L12 ZrPt3 (Pm-3m) (under biaxial strain of +0.75% in the (001) plane) was studied in MS-B86bl, where its average DOS within approximately ±0.2 eV of the Fermi level equals 0.124 states/eV per atom, its strain energy equals 2.068 meV/atom and its mean biaxial stress (tension positive) equals 2.729 GPa. NiCuTe (F-43m) (under biaxial strain of -1% in the (001) plane) was studied in optB86b-vdW, where its average DOS within approximately ±0.2 eV of the Fermi level equals 0.523 states/eV per atom, its average Fermi velocity equals 5.820 10⁵ m/s, its strain energy equals 1.070 meV/atom and its mean biaxial stress (tension positive) equals -0.864 GPa. Within SG4, Ir4RhAl5 (P4/m) is found to have an average DOS within approximately ±0.2 eV of the Fermi level of 0.282 states/eV per atom. Ti3S5Se (Cm) was studied in DFT (r2SCAN), where its average DOS within approximately ±0.2 eV of the Fermi level equals 0.097 states/eV per atom. Within DFT (r2SCAN), ZrNb2W3 (P4/mmm) (at the lattice parameters of MoNb2W3) is found to have an average DOS within approximately ±0.2 eV of the Fermi level of 0.909 states/eV per atom. LuAl2Si2 (P-3m1) (under biaxial strain of +0.8% in the (0001) plane) was studied in DFT (LDA), where its average DOS within approximately ±0.2 eV of the Fermi level equals 0.299 states/eV per atom. Within mBEEF, Ca2Mg3Pd2 (C2/m) (under biaxial strain of +2% in the (001) plane) is found to have an average DOS within approximately ±0.2 eV of the Fermi level of 0.503 states/eV per atom. TaPt (Cmcm) ((010) in-plane biaxial strain of +3%, no out-of-plane cell relaxation) was studied in hybrid DFT (HSE06), where its average DOS within approximately ±0.2 eV of the Fermi level equals 0.485 states/eV per atom, its average Fermi velocity equals 4.215 10⁵ m/s, its strain energy equals 49.79 meV/atom and its mean biaxial stress (tension positive) equals 15.11 GPa. Ir2AgZn3 (Cmmm) was studied in optB86b-vdW, where its average DOS within approximately ±0.2 eV of the Fermi level equals 0.207 states/eV per atom. Hf3Ru2Pt (P4/mmm) was studied in SOGGA, where its average DOS within approximately ±0.2 eV of the Fermi level equals 0.545 states/eV per atom. Within DFT (r2SCAN), Co3In2Ge2 (Immm) is found to have an average DOS within approximately ±0.2 eV of the Fermi level of 0.544 states/eV per atom. CaPt3Si (I4mm) was studied in HISS, where its average DOS within approximately ±0.2 eV of the Fermi level equals 0.158 states/eV per atom.